r²SCAN predicts that ordered In$_{0.8}$Ga$_{0.2}$As$_{0.2}$Sb$_{0.8}$ (space group R3m) has a unit-cell edge length a of 4.515 Å, a c of 55.39 Å, a density of 5.558 g/cc and a nearest-neighbor distance averaged over all atoms of 2.726 Å.
PBEsol predicts that ordered In$_{2}$S$_{2}$Te$_{0.5}$Se$_{0.5}$ (space group Imm2) has a formation energy per atom of -0.48 eV per atom.
When unstrained GaS (hexagonal (lamellar), P63/mmc) is measured, the density is 3.86 g/cm³. When unstrained GaS (hexagonal, P63/mmc) is measured, a = 3.587, c = 15.492 Å. r²SCAN+D3(BJ) gives beta-GaS (space group P63/mmc) (+0.75% uniaxial strain along [0001]) a unit-cell edge length a of 3.576 Å, a c of 15.60 Å, a density of 3.913 g/cc, a nearest-neighbor distance averaged over all atoms of 2.326 Å, a minimum distance from Ga to its nearest neighbors of 2.326 Å and a distance from Ga to its farthest first-shell neighbor of 2.438 Å.
r²SCAN predicts that VGaRu$_{2}$ (space group P4/mmm) has a formation energy per atom of -0.46 eV per atom.
HSE06 gives Pb$_{3}$ZnSe$_{2}$Te$_{2}$ (space group R3m) a computed bandgap energy of 0.52 eV.
SevenNet-0+D3(BJ) (machine-learned potential) gives MgGa$_{2}$Se$_{3}$Te (space group P1) ([010] axis strained uniaxially by +0.75%) an energy relative to the unstrained structure of 0.125 meV per atom and an axial stress under uniaxial loading (tensile positive) of 0.206 GPa.
HSE06 predicts that CdHfN$_{2}$ (space group R-3m) has an effective mass of electrons of 0.23 m₀.
HSE06 predicts that TaNb2Rh3 (space group P4/mmm) has a formation energy per atom of -0.57 eV per atom.